Computed values

- HfNi<sub>2</sub>Si<sub>2</sub> (I4/mmm, no. 139), Pd incorporated on the Si sublattice, 5.56% Pd doping: SG4 electronic density of states near the Fermi level (within about 0.4 eV) 0.582 states/eV per atom
- RbK₂MoSe₄ (I-42m): r²SCAN magnetic moment 0.1 Bohr magnetons per atom
- Sr<sub>3</sub>Si<sub>2</sub>As<sub>4</sub> (001) surface (C2/c, no. 15), t<sub>film</sub> = 9.3 Å: mBEEF calculated smallest valence-to-conduction band gap at the same k-point 1.594 eV
- Pb<sub>4</sub>Zn<sub>3</sub>SnSe<sub>4</sub>Te<sub>4</sub> (C2/m, no. 12): r²SCAN average distance d<sub>avg</sub> from Sn to the 6 nearest atoms 3.003 Å, average distance d<sub>avg</sub> from Zn to the 6 nearest atoms 2.900 Å